Computed values

Formula  Space group  Case  Functional  Remark  Result
V6FePd  Pm-3  -  PBEsol  -  density of electronic states g(E) within roughly 0.2 eV on either side of the Fermi level 0.806 states/eV per atom
body-centered cubic Nb  -  -1% biaxial strain parallel to (001)  PBE  -  density of electronic states g(E) within roughly 0.2 eV on either side of the Fermi level 1.539 states/eV per atom; average vF 5.518 10⁵ m/s; strain energy per atom 2.231 meV per atom; average in-plane normal stress (+ tensile, − compressive) -2.276 GPa
barium strontium titanium oxide BaSrTi₂O₆  Cm  +3% biaxial strain parallel to (001)  r2SCAN  -  strain energy per atom 9.631 meV per atom; average in-plane normal stress (+ tensile, − compressive) 4.129 GPa
HfTi3Si4  P21/m  P21/m order with 40% unlike pairs  LAK  doubtful: it includes the strain energy of another functional's geometry  heat of formation -0.72 eV atom⁻¹
Ti-Ta-Ru-Cu compound TiTaRuCu  P4mm  -  PET-OMat-S (machine-learned potential)  -  C44 77.74 GPa; ν (Hill average) 0.334; longitudinal sound velocity vl (polycrystalline) 5.101 km/s; transverse sound velocity vt of the polycrystalline aggregate 2.548 km/s; Debye temperature (elastic) 344.9 K
NbSSe  R3m  -  vdW-DF-C09  -  atomic volume 19.9 A^3/atom
strontium lead rhodium oxide SrPbRhO₄  I4mm  -  MACE-MPA-0 (machine-learned potential)  -  heat of formation -1.55 eV atom⁻¹
lithium aluminum germanide LiAlGe  F-43m  -  LDA  -  ν (Hill average) 0.167; longitudinal sound velocity vl (polycrystalline) 6.312 km/s; transverse sound velocity vt of the polycrystalline aggregate 3.990 km/s; Debye temperature (elastic) 505.4 K